Al4 Au1 Cu1 (space group Cccm, No. 66) | DFT (PBEsol) | longest Cu bond length in the first coordination shell: 2.653 Å
As1 Cl1 Cu1 In1 (space group I212121, No. 24) | DFT (PBEsol) | longest Cu bond length in the first coordination shell: 2.421 Å
Al3 Cu4 (space group C2/m, No. 12), under biaxial strain of +1% in the (001) plane | r2SCAN meta-GGA | longest Cu bond length in the first coordination shell: 2.766 Å | out-of-plane strain ε⊥ for the (001) orientation: -1.472 %
Cu2 In1 O4 Sc1 (space group C2/m, No. 12), [001] axis strained uniaxially by +3% | DFT (PBEsol) (remark: doubtful) | longest Cu bond length in the first coordination shell: 1.823 Å
Cu4 La1 Ni1 (space group Cmmm, No. 65), under biaxial strain of -2% in the (001) plane | DFT (PBEsol) | longest Cu bond length in the first coordination shell: 2.494 Å | out-of-plane strain ε⊥ for the (001) orientation: 1.705 %
Cu2CoSnS4 (copper cobalt tin sulphide) (space group Fmm2, No. 42), under biaxial strain of +1% in the (001) plane | DFT (PBEsol) | longest Cu bond length in the first coordination shell: 2.270 Å | out-of-plane strain ε⊥ for the (001) orientation: -1.358 %
Cu1 Hf2 Ni1 (space group Amm2, No. 38), under biaxial strain of +1% in the (001) plane | DFT (PBEsol) | longest Cu bond length in the first coordination shell: 2.707 Å
Cu6 S1 Te5 (space group Pmm2, No. 25), under biaxial strain of +0.5% in the (001) plane | PBE+D3(BJ) | longest Cu bond length in the first coordination shell: 2.706 Å | out-of-plane strain ε⊥ for the (001) orientation: -0.721 %
Co3 Cu2 Ni3 (space group Pmm2, No. 25), under biaxial strain of -1% in the (100) plane | DFT (PBEsol) | longest Cu bond length in the first coordination shell: 2.507 Å | out-of-plane strain ε⊥ for the (100) orientation: 0.754 %
AgCuS (space group Cmcm), -1.2% uniaxial strain along [100] | r2SCAN meta-GGA | longest Cu bond length in the first coordination shell: 2.267 Å | ⟨ε⊥⟩: 0.611 %
CoCu3 (space group Cmmm) | DFT (PBEsol) | longest Cu bond length in the first coordination shell: 2.521 Å
Cu1 Zr2 (space group C2/m, No. 12), under biaxial strain of -1.2% in the (010) plane | DFT (PBEsol) | longest Cu bond length in the first coordination shell: 3.251 Å | out-of-plane strain ε⊥ for the (010) orientation: 1.424 %
Ag2CuSn (space group Pmm2), +1% uniaxial strain along [001] | r2SCAN meta-GGA | longest Cu bond length in the first coordination shell: 2.994 Å | ⟨ε⊥⟩: -0.390 %
As1 Cu3 S4 (space group Pmn21, No. 31) | DFT (PBE) | longest Cu bond length in the first coordination shell: 2.330 Å
Co1 Cu1 Hf4 (space group C2/m, No. 12), [010] axis strained uniaxially by -1.5% | DFT (PBE) | longest Cu bond length in the first coordination shell: 3.196 Å | ⟨ε⊥⟩: 0.478 %
Cu2 H2 O1 S1 (space group Pm, No. 6), under biaxial strain of -1.6% in the (001) plane | DFT (PBE) | longest Cu bond length in the first coordination shell: 2.317 Å | out-of-plane strain ε⊥ for the (001) orientation: 2.503 %